Simulation summary

Calculations on TaCl₄F + HF → TaCl₃F₂ + HCl (gas-phase protonolysis) with transition-state theory with Eckart tunneling on ωB97M-V//ωB97X-D3(BJ) (remark: this method missed its lab check on rates; overstated, as the saddle lies below the reactants) yield a log10 of the reaction probability per collision (100 °C, high-pressure limit) of -2.9, a log10 of the reaction probability per collision (200 °C, high-pressure limit) of -3.0, a log10 of the reaction probability per collision (300 °C, high-pressure limit) of -3.1 and a log10 of the reaction probability per collision (400 °C, high-pressure limit) of -3.2.

With r2SCAN molecular dynamics, we obtain for one impact of a neutral 25 eV Cl atom on Si₃N₄ (amorphous, with F and NH, rearranged) (normal incidence aimed 1.77 Å from H and 1.30 Å from N, the first 0.7 Å above the top and the second at the top, slab at 0 K, host's highest atom as depth zero with negative values above it) (remark: one trajectory, not a mean; a learned potential made the glass) a depth of the projectile (at 0.8 fs) of -3.11 Å, a depth of the projectile (at 6.1 fs) of -2.48 Å, a depth of the projectile (at 11.5 fs) of -1.85 Å, a depth of the projectile (at 16.9 fs) of -1.23 Å, a depth of the projectile (at 23.4 fs) of -0.55 Å and a depth of the projectile (at 31.1 fs) of 0.05 Å.